Simulation summary

transition-state theory on rev-vdW-DF2//r²SCAN+rVV10 (no better than guessing on published processes) run on clean C54-TiSi2(001) relative to a-SiO2 with a surface coverage of 4.1 OH nm⁻², initial uptake of dimethylbis(methylcyclopentadienyl)hafnium with no inhibitor, precursor gas at 10 Pa (remark: this method missed its lab check on sticking probabilities; first steps on ideal surfaces, not a film's selectivity; one patch of a glass that a learned potential made; the slab has a lower form; this approach missed its lab check on selectivity; uptake on TiSi2(001) may be too high) finished: log10 of the uptake rate on TiSi2(001) over that on SiO2 (150 °C) = 1.4, log10 of the uptake rate on TiSi2(001) over that on SiO2 (250 °C) = 2.3, log10 of the uptake rate on TiSi2(001) over that on SiO2 (350 °C) = 2.6